Compound & Symmetry & Functional & Magnetic moment [Bohr magnetons per atom] \\
\hline
Sr3Cu2Fe2O5Se2 & I4/mmm & r2SCAN & 0.0 \\
SnF3 (tin fluoride) & Pm-3m & PBE & 0.0 \\
Fe6InAlH2 (iron indium aluminum hydride) & Fm-3m & r2SCAN & 1.5 \\
GdCuS2 (gadolinium copper sulfide) & P21/c & PBE & 0.0 \\
Mg-Ag-Zn compound MgAg2Zn & Fm-3m & r2SCAN & 0.0 \\
KBaLaTiO5 & P4/nmm & r2SCAN & 0.0 \\
CaCrN & P42/mmc & r2SCAN & 0.0 \\
SrI2 (strontium iodide) & I41/amd & r2SCAN+rVV10 & 0.0 \\
Li-In compound Li3In & Fm-3m & r2SCAN & 0.0 \\
Na2OsC2 & P-3m1 & PBE & 0.0 \\
PH4Br & P4/nmm & r2SCAN+D4 & 0.0 \\
ZrNbSi (zirconium niobium silicide) & P-62m & r2SCAN & 0.1 \\